First-principles data

spinel mercury indium sulfide was studied in r²SCAN+rVV10, where its modulus of elasticity in shear equals 22 GPa and its modulus of elasticity equals 61 GPa.
the copper tantalum niobium sulfide Cu6TaNbS8 (space group P-4m2) was studied in r2SCAN meta-GGA, where its modulus of elasticity in shear equals 27 GPa and its modulus of elasticity equals 67 GPa.
Zn3Al2Te6 (space group C2) was studied in r2SCAN meta-GGA, where its modulus of elasticity in shear equals 23 GPa and its modulus of elasticity equals 58 GPa.
Within r²SCAN+rVV10, the samarium iridium antimonide SmIrSb (space group Pnma) is found to have a modulus of elasticity in shear of 56 GPa and a modulus of elasticity of 147 GPa.
Within r2SCAN meta-GGA, CaRuSi (space group P4/nmm) is found to have a modulus of elasticity in shear of 48 GPa and a modulus of elasticity of 119 GPa.
Ba2AgInO4 (space group P4/mmm) was studied in r2SCAN meta-GGA, where its modulus of elasticity in shear equals 27 GPa and its modulus of elasticity equals 75 GPa.
Within r2SCAN meta-GGA, the gallium aluminum nitride Ga3AlN4 (space group Pm) is found to have a modulus of elasticity in shear of 118 GPa and a modulus of elasticity of 296 GPa.
HfTiPd6 (space group P63/mmc) was studied in r2SCAN meta-GGA, where its modulus of elasticity in shear equals 90 GPa and its modulus of elasticity equals 234 GPa.